First-principles data

optB88-vdW//r2SCAN+rVV10 run on amorphous SiO2 with 4.1 OH per nm², reaction O-H* + MoO2Cl2 → O-MoO2Cl* + HCl at a full inhibitor layer of 2,2,6,6-tetramethyl-3,5-heptanedione (enol) (bound by Hthd + OH* → C11H19O2* + H2O; 1.4 per nm²), 1.45 nm² cell (remark: not checked against measurements; one patch of a glass that a learned potential made; the reference layer relaxed to a lower form; the slab has a lower form) finished: E_TS relative to the separated reactants = 0.13 eV, barrier height measured from the adsorbed state = 0.81 eV, reaction energy to the adsorbed products, relative to the separated reactants = -0.24 eV, ΔE, separated reactants → separated products = 0.10 eV
optB88-vdW//r2SCAN+rVV10 run on W(110) (clean surface), reaction [C5H14NSi]* + Hf(OtBu)4 → OtBu* + [C5H14NSi]Hf(OtBu)3* (Hf(OtBu)4 = tetrakis(tert-butoxo)hafnium) at a full inhibitor layer of (dimethylamino)trimethylsilane (bound by SiMe3(NMe2) → SiC5H14N* + ½ H2; 2.0 per nm²), slab cell with a surface area of 1.48 nm² (remark: not checked against measurements; from a constrained structure, not a true saddle) finished: E_TS relative to the separated reactants = 2.00 eV, barrier height measured from the adsorbed state = 3.08 eV